Simulation summary

r2SCAN shifted to the HSE06 gap predicts that RbMgInF6 (space group Imma, orthorhombic) has a refractive index at long wavelengths of 1.39, an electronic permittivity of 1.94, a refractive index at 589 nm of 1.40, a birefringence at long wavelengths of 0.012, a birefringence at 589 nm of 0.013 and a Abbe number of 90.

r2SCAN shifted to the HSE06 gap predicts that Na2Li2PdO4 (space group C2/m, monoclinic) has a refractive index at long wavelengths of 2.16, an electronic permittivity of 4.66, a refractive index at 589 nm of 2.30, a birefringence at long wavelengths of 0.228, a birefringence at 589 nm of 0.266 and a Abbe number of 10.

r2SCAN+rVV10 shifted to the HSE06 gap predicts that Cs4Ca3PuCl12 (space group Im-3m, cubic) has a refractive index at long wavelengths of 1.72, an electronic permittivity of 2.95, a refractive index at 589 nm of 1.75, an onset of direct absorption at 1 per μm of 1.77 eV, a calculated onset above band gap of 0.03 eV and an onset of direct absorption at 10 per μm of 7.55 eV.

r2SCAN shifted to the HSE06 gap gives KScO2 (space group R-3m, rhombohedral) a refractive index at long wavelengths of 1.85, an electronic permittivity of 3.43, a refractive index at 589 nm of 1.88, a birefringence at long wavelengths of 0.082, a birefringence at 589 nm of 0.088 and a Abbe number of 41.

r2SCAN+U shifted to the HSE06 gap predicts that Ba3CrSn2O9 (space group C2/m, monoclinic) has a refractive index at long wavelengths of 2.12, an electronic permittivity of 4.49, a refractive index at 589 nm of 2.21, a birefringence at long wavelengths of 0.111, a birefringence at 589 nm of 0.176 and an onset of direct absorption at 1 per μm of 2.77 eV.

r2SCAN+U shifted to the HSE06 gap predicts that Ba2Cu2FeF12 (space group P-1) has a refractive index at long wavelengths of 2.15, an electronic permittivity of 4.64, a refractive index at 589 nm of 1.68, a birefringence at long wavelengths of 1.075, a birefringence at 589 nm of 0.257 and an onset of direct absorption at 1 per μm of 0.75 eV.

r2SCAN shifted to the HSE06 gap gives Ce3PuO8 (space group Cmmm) a refractive index at long wavelengths of 2.37, an electronic permittivity of 5.61, a refractive index at 589 nm of 2.50, a birefringence at long wavelengths of 0.043, a birefringence at 589 nm of 0.070 and an onset of direct absorption at 1 per μm of 2.88 eV.

r2SCAN+rVV10 shifted to the HSE06 gap predicts that C15H14BrNO4 (space group P1, triclinic) has a refractive index at long wavelengths of 1.71, an electronic permittivity of 2.92, a refractive index at 589 nm of 1.74, a birefringence at long wavelengths of 0.180, a birefringence at 589 nm of 0.197 and a Abbe number of 39.

r2SCAN+rVV10 shifted to the HSE06 gap predicts that Cs2NaAlBr6 (space group P-3m1, trigonal) has a refractive index at long wavelengths of 1.78, an electronic permittivity of 3.15, a refractive index at 589 nm of 1.81, a birefringence at long wavelengths of 0.009, a birefringence at 589 nm of 0.011 and a Abbe number of 35.

r2SCAN+rVV10 shifted to the HSE06 gap predicts that Bi2MgS4 (space group R-3m, rhombohedral) has a refractive index at long wavelengths of 3.09, an electronic permittivity of 9.58, a refractive index at 589 nm of 3.53, a birefringence at long wavelengths of 0.090, a birefringence at 589 nm of 0.157 and an onset of direct absorption at 1 per μm of 2.31 eV.

r2SCAN shifted to the HSE06 gap predicts that Ba3Ga2TiO8 (space group P-3m1) has a refractive index at long wavelengths of 1.97, an electronic permittivity of 3.90, a refractive index at 589 nm of 2.02, a birefringence at long wavelengths of 0.060, a birefringence at 589 nm of 0.063 and a Abbe number of 31.

r2SCAN+rVV10 shifted to the HSE06 gap gives C23H32O6 (space group P1) a refractive index at long wavelengths of 1.66, an electronic permittivity of 2.75, a refractive index at 589 nm of 1.68, a birefringence at long wavelengths of 0.195, a birefringence at 589 nm of 0.221 and a Abbe number of 40.

r2SCAN shifted to the HSE06 gap predicts that PbOsF6 (space group P-1, triclinic) has a refractive index at long wavelengths of 1.71, an electronic permittivity of 2.92, a refractive index at 589 nm of 1.76, a birefringence at long wavelengths of 0.071, a birefringence at 589 nm of 0.112 and an onset of direct absorption at 1 per μm of 2.37 eV.

r2SCAN+rVV10 shifted to the HSE06 gap predicts that K6Br5Cl (space group C2/m, monoclinic) has a refractive index at long wavelengths of 1.60, an electronic permittivity of 2.56, a refractive index at 589 nm of 1.62, a birefringence at long wavelengths of 0.000, a birefringence at 589 nm of 0.000 and a Abbe number of 40.

r2SCAN+U shifted to the HSE06 gap gives Ag2MgMnO4 (space group P2/m, monoclinic) a refractive index at long wavelengths of 2.56, an electronic permittivity of 6.57, a refractive index at 589 nm of 2.92, a birefringence at long wavelengths of 0.112, a birefringence at 589 nm of 0.206 and an onset of direct absorption at 1 per μm of 2.25 eV.

r2SCAN shifted to the HSE06 gap predicts that CaMg5P4 (space group P-3m1) has a refractive index at long wavelengths of 2.75, an electronic permittivity of 7.58, a refractive index at 589 nm of 3.04, a birefringence at long wavelengths of 0.075, a birefringence at 589 nm of 0.131 and an onset of direct absorption at 1 per μm of 2.86 eV.

r2SCAN shifted to the HSE06 gap gives Cd2Ru(CN)6 (space group P-31m) a refractive index at long wavelengths of 1.94, an electronic permittivity of 3.74, a refractive index at 589 nm of 1.99, a birefringence at long wavelengths of 0.132, a birefringence at 589 nm of 0.149 and a Abbe number of 24.

r2SCAN+rVV10 shifted to the HSE06 gap gives Ca(SCN)2·2H2O (space group Pnma) a refractive index at long wavelengths of 1.79, an electronic permittivity of 3.22, a refractive index at 589 nm of 1.83, a birefringence at long wavelengths of 0.378, a birefringence at 589 nm of 0.416 and a Abbe number of 28.

r2SCAN shifted to the HSE06 gap gives Li4TlSbO6 (space group C2, monoclinic) a refractive index at long wavelengths of 1.91, an electronic permittivity of 3.64, a refractive index at 589 nm of 1.95, a birefringence at long wavelengths of 0.062, a birefringence at 589 nm of 0.067 and a Abbe number of 29.

r2SCAN shifted to the HSE06 gap predicts that Cs4Rb2Zn2O5 (space group Cm, monoclinic) has a refractive index at long wavelengths of 1.81, an electronic permittivity of 3.28, a refractive index at 589 nm of 1.87, a birefringence at long wavelengths of 0.066, a birefringence at 589 nm of 0.091 and a Abbe number of 18.

r2SCAN+U shifted to the HSE06 gap predicts that LiMnO2 (space group Pmmn, orthorhombic) has a refractive index at long wavelengths of 2.05, an electronic permittivity of 4.22, a refractive index at 589 nm of 2.11, a birefringence at long wavelengths of 0.307, a birefringence at 589 nm of 0.339 and a Abbe number of 25.

r2SCAN+rVV10 shifted to the HSE06 gap gives AlCl3 (space group R-3, rhombohedral) a refractive index at long wavelengths of 1.78, an electronic permittivity of 3.18, a refractive index at 589 nm of 1.81, a birefringence at long wavelengths of 0.030, a birefringence at 589 nm of 0.033 and a Abbe number of 52. When AlCl3 (C2/m) is measured, the refractive index is 1.56 (at 589 nm).

r2SCAN shifted to the HSE06 gap + SOC predicts that PbGaF5 (space group I4/m) has a refractive index at long wavelengths of 1.66, an electronic permittivity of 2.74, a refractive index at 589 nm of 1.68, a birefringence at long wavelengths of 0.015, a birefringence at 589 nm of 0.016 and a Abbe number of 44.

r2SCAN shifted to the HSE06 gap predicts that CsK2InO3 (space group C2/m, monoclinic) has a refractive index at long wavelengths of 1.74, an electronic permittivity of 3.04, a refractive index at 589 nm of 1.79, a birefringence at long wavelengths of 0.051, a birefringence at 589 nm of 0.059 and a Abbe number of 22.